First-principles data

HSE06 + one-dimensional multiphonon theory predicts that a lithium–vacancy defect pair (Li_Ga–V_O) in beta-Ga2O3 (with the Ga site 4-coordinated by O (⟨d⟩ = 1.84 Å) and the O site 3-coordinated by Ga (⟨d⟩ = 1.91 Å), net spin moment 1 μ_B at q = +1, 0 μ_B at q = 0) (remark: the carrier changes its orbital on the way; the host also self-traps holes; from an extrapolated curve; such values missed their lab check badly, and real capture can be far faster) has a hole capture cross section by direct multiphonon emission at 300 K for the defect in charge state 0 of 8e-15 cm², a hole capture cross section by direct multiphonon emission at 150 K for the defect in charge state 0 of 1.3e-14 cm², a hole capture cross section by direct multiphonon emission at 450 K for the defect in charge state 0 of 5.9e-15 cm², a hole capture coefficient Cp at 300 K by direct multiphonon capture, initial charge state 0 of 4.8e-08 cm³/s and an Ea of the hole-capture cross-section σp(T) around 300 K (initial charge state q = 0) of -0.02 eV.
HSE06 + one-dimensional multiphonon theory gives a gallium–vacancy defect pair (Ga_Al–V_O) in sapphire (Al2O3) (N↑ − N↓ equivalent to 1 μB at q = +1 and 0 μB at q = 0) (remark: one charge is never the lowest (negative U); such values missed their lab check badly, and real capture can be far faster) a hole capture cross section by direct multiphonon emission at 300 K for the defect in charge state 0 of 1.3e-19 cm², a hole capture cross section by direct multiphonon emission at 150 K for the defect in charge state 0 of 5e-20 cm², a hole capture cross section by direct multiphonon emission at 450 K for the defect in charge state 0 of 3.5e-19 cm², a hole capture coefficient Cp at 300 K by direct multiphonon capture, initial charge state 0 of 1e-12 cm³/s and an Ea of the hole-capture cross-section σp(T) around 300 K (initial charge state q = 0) of 0.05 eV.
HSE06 + one-dimensional multiphonon theory gives a carbon–magnesium defect pair (C_Si–Mg_Si) in 4H-SiC in #186 (hk configuration on the Si sublattice, M = 2 μB (q = 0) and 1 μB (q = -1), metastable geometry in the -1 charge state) (remark: the spin is unsure; from an extrapolated curve; near or past the s-wave limit, so it only shows fast capture; such values missed their lab check badly, and real capture can be far faster) a hole capture cross section by direct multiphonon emission at 300 K for the defect in charge state -1 of 1.8e-14 cm², a hole capture cross section by direct multiphonon emission at 150 K for the defect in charge state -1 of 3.2e-14 cm², a hole capture cross section by direct multiphonon emission at 450 K for the defect in charge state -1 of 1.5e-14 cm², a hole capture coefficient Cp at 300 K by direct multiphonon capture, initial charge state -1 of 1.6e-07 cm³/s and an Ea of the hole-capture cross-section σp(T) around 300 K (initial charge state q = -1) of -0.02 eV.